Simulation summary

With r2SCAN, we obtain for FeCo2B (Pnma) a resistivity times mean free path along worst axis of 21.5 ×10⁻¹⁶ Ω m² and a spin polarisation of current of 60 %.
With r2SCAN, we obtain for Zr₃NiRh₂Zn₃ (P-62m) an electrons per atom (filled shells, Zn 3d) of 9.9 and a band centre from the Fermi level (filled shells, Zn 3d) of -7.25 eV.
With r2SCAN, we obtain for AgMg(SeO₃)₂ (C2/m) a bulk modulus of 52 GPa.
Calculations on Rb5KI6 (C2/m) with HSE06 yield a calculated least direct gap of 4.93 eV, a calculated band gap with spin-orbit coupling of 4.59 eV and a calculated least direct gap with spin-orbit coupling of 4.59 eV.
Calculations on ScRhIn (Pnma) with r2SCAN yield a mean Bader basin volume (Sc) of 11.6 Å³, a mean Bader basin volume (Rh) of 24.8 Å³ and a mean Bader basin volume (In) of 21.1 Å³.
Calculations on Sc₆Al₂C (Fm-3m) with r2SCAN yield a volume of 19.9 Å³/atom.
With r2SCAN, we obtain for Rh₄Zn₂SnSi (P4/mmm) an energy of formation of -0.61 eV/atom.
Calculations on Ba₄NiI₃ (P2/c) with r2SCAN+rVV10 yield a calculated band gap of 0.26 eV.
With r2SCAN, we obtain for Ba2Zn3In4Ge (P-4m2) a permittivity at 633 nm (ε1) of -4.1 and a permittivity at 633 nm (ε2) of 19.
Calculations on CdRhNpO₆ (P-31c) with r2SCAN yield a sizes of spin moments (with spin-orbit coupling, Rh) of 0.41 μB and a sizes of spin moments (with spin-orbit coupling, Np) of 0.98 μB.
Calculations on KLi₂AcBi₂ (P-3m1) with r2SCAN+rVV10 yield an electron density of states mass of 2.0 m_e, an effective density of conduction states at 300 K of 6.8e+19 per cm³, a distance to the next conduction band of 1.29 eV, a hole mass of 0.43 m_e, a hole density of states mass of 0.88 m_e and an effective density of valence states at 300 K of 2.1e+19 per cm³.
Calculations on MnSbTe (P21/c) with r2SCAN+rVV10 yield a quadrupole coupling size (Sb) of 536 MHz, a highest NQR line (Sb) of 160 MHz, a field gradient Vzz (Te) of 28.2 ×10²¹ V/m² and a field gradient's asymmetry (Te) of 0.26.
Calculations on K₅CoO₂Se (P4/mmm) with HSE06 yield a calculated least direct gap of 2.31 eV.
Calculations on CaCrF5 (P21/c) with r2SCAN+U yield an energy above hull of 9 meV/atom and a density of 3.20 g/cm³.
With r2SCAN, we obtain for Mg₃Pd₂Sn₂ (C2/m) a states at Fermi level with spin-orbit coupling of 0.29 per eV per atom.
With r2SCAN+U, we obtain for SrCrSn2F8 (Pmmm) an electrons per atom (filled shells, Cr 3d) of 4.3, a band centre from the valence band top (filled shells, Cr 3d) of -1.15 eV, an electrons per atom (filled shells, Sn 5s) of 1.9, a band centre from the valence band top (filled shells, Sn 5s) of -4.44 eV, an electrons per atom (filled shells, Sn 5p) of 0.7 and a band centre from the valence band top (filled shells, Sn 5p) of -5.73 eV.
With r2SCAN, we obtain for PbBi3O7 (C2221) a mean Bader charge (Pb) of 2.16 e, a mean Bader charge (Bi) of 2.04 e and a mean Bader charge (O) of -1.18 e.
With r2SCAN, we obtain for Li₂CuSn₂ (I4₁/amd) an interband ε2 (3 eV) of 21 and an interband ε2 (5 eV) of 6.1.
Calculations on La₂SiTe (P6₃/mmc) with r2SCAN+rVV10 yield a states at the Fermi level per eV per atom of its element (La 5d) of 0.068, a states at the Fermi level per eV per atom of its element (La 4f) of 0.012, a states at the Fermi level per eV per atom of its element (Si 3p) of 0.084, a states at the Fermi level per eV per atom of its element (Te 5s) of 0.00 and a states at the Fermi level per eV per atom of its element (Te 5p) of 0.030.
With r2SCAN+rVV10, we obtain for LiAgRuBr₆ (P-31c) a mean Bader charge (Li) of 0.90 e, a mean Bader charge (Ag) of 0.59 e, a mean Bader charge (Ru) of 1.05 e and a mean Bader charge (Br) of -0.42 e.
With r2SCAN+rVV10, we obtain for GaSbS₃ (P2₁/c) an electron mass (along b) of 0.71 m_e, an electron mass (normal to the bc plane) of 0.85 m_e and an electron mass (along c) of 2.0 m_e.
With r2SCAN, we obtain for Ag3AsS3 (R3c) an electron density of states mass of 1.1 m_e, an effective density of conduction states at 300 K of 3e+19 per cm³, a distance to the next conduction band of 0.46 eV, a hole mass of 0.57 m_e, a hole density of states mass of 0.60 m_e and an effective density of valence states at 300 K of 1.2e+19 per cm³.
With r2SCAN + SOC, we obtain for NaLa₂AlS₅ (Cmc2₁) a valence spin splitting of 0.00 meV and a conduction spin splitting of 1 meV.
Calculations on Ca₄AsNTe (Cmcm) with r2SCAN+rVV10 yield a nearest neighbours (Ca–N) of 2.35 Å, a nearest neighbours (Ca–As) of 3.03 Å and a nearest neighbours (Ca–Te) of 3.11 Å.